When PrSF(001) covered by YB4(110) is calculated with r2SCAN+rVV10, the d_min (film–substrate) is 2.64 Å and the interface dipole is -1.68 eV.

When ScAlN2(010) [wurtzite (10-10)] covered by Ru2B3(10-12) is calculated with r2SCAN+rVV10, the d_min (film–substrate) is 1.39 Å and the interface dipole is 2.72 eV.

We ran r2SCAN+rVV10 on AlN(11-20) covered by cubic C(110) and found that its d_min (film–substrate) is 1.46 Å.

We ran r2SCAN+rVV10 on Fm-3m ScS(100) on F-43m ZnS(110) and found that its d_min (film–substrate) is 2.59 Å and its interface dipole is -1.45 eV.

When YVO4(110) covered by Mg(10-10) is calculated with r2SCAN+rVV10, the d_min (film–substrate) is 2.02 Å and the interface dipole is -0.987 eV.

When BiOI(001) covered by Ni2Si(100) is calculated with r2SCAN+rVV10, the d_min (film–substrate) is 2.48 Å and the interface dipole is 0.171 eV.

We ran r2SCAN+rVV10 on Ag2BaS2(0001) covered by WC(11-20), coincidence cell 2 and found that its d_min (film–substrate) is 2.16 Å and its interface dipole is 1.04 eV.

We ran r2SCAN+rVV10 on Pnma PtSi(101) on Cc Ga2Se3(010) and found that its d_min (film–substrate) is 2.44 Å and its interface dipole is 0.200 eV.